Calculated properties

formula; space group; method; remark; heat of formation [eV atom⁻¹]
Cs₂KNb₃O₉; P3m1; PBEsol; -; -2.5
V₃Se₂; I4/mmm; HSE06; doubtful: it includes the strain energy of another functional's geometry; -0.6
TiTaCu₂; P6̄m2; r2SCAN; -; 0.2
Mg₂SeTe; P3m1; optB88-vdW; -; -1.2
ScFClI; R3m; SevenNet-l3i5+D3(BJ) (machine-learned potential); -; -2.4
Ag₃CuIn₂; Pm; r²SCAN+SOC; -; 0.0
Hf2Ti3Pt; R-3m; r2SCAN; -; -0.5
TiGeSi; F222; LAK; -; -0.3